## La4Al [I4/m]
r2SCAN meta-GGA results
magnitude of the Al quadrupole coupling constant: 0.570 MHz
highest Al NQR frequency: 0.171 MHz

## monoclinic RbCeC₂O₆ [C2/c, monoclinic]
r²SCAN+U results
formation energy relative to the convex hull: 0.0 meV per atom
mass density: 3.88 g/cm³

## tetragonal cesium palladium chloride (Cs₃Pd₂Cl₇) [I4/mmm, tetragonal]
r²SCAN+rVV10 results
formation energy relative to the convex hull: 0.0 meV per atom
cohesive energy: 3.29 eV/atom
mass density: 4.26 g/cm³

## monoclinic Y₂Ga₅ intermetallic [C2/m, monoclinic]
r2SCAN meta-GGA results
shear modulus G: 57.5 GPa
E-modulus: 140 GPa
Poisson's ratio (μ): 0.21
mass density: 6.22 g/cm³
K: 80.6 GPa
Ranganathan–Ostoja-Starzewski anisotropy index: 0.16

## orthorhombic Au₂BaSbSe₄ [I222, orthorhombic]
r²SCAN+rVV10 results
cell volume per atom: 29.1 Å3/atom

## ZnTaO3 [P-1]
r2SCAN meta-GGA results
average QTAIM atomic volume of Zn: 16.5 Å^3
average QTAIM atomic volume of Ta: 9.3 Å^3
average QTAIM atomic volume of O: 14.2 Å^3

## Na3Cr3TaSe8 [R-3m]
r2SCAN meta-GGA results
number of 3d electrons per chromium atom in filled states: 4.7
occupied Cr 3d band centre relative to E_F: -2.93 eV
number of 5d electrons per tantalum atom in filled states: 3.6
number of 4p electrons per selenium atom in filled states: 4.8
occupied Se 4p band centre relative to E_F: -3.59 eV

## tetragonal calcium bismuth arsenide (Ca₈BiAs₅) [I4̄, tetragonal]
r²SCAN+rVV10 results
plasma energy: 1.86 eV
rms band velocity at the Fermi level: 2.24 ×10⁵ m/s
product of electrical resistivity ρ and carrier mean free path λ: 36.9 ×10⁻¹⁶ Ω m²
ω_p,min: 1.78 eV
largest principal plasma frequency: 1.90 eV
best-axis ρλ: 35.3 ×10⁻¹⁶ Ω m²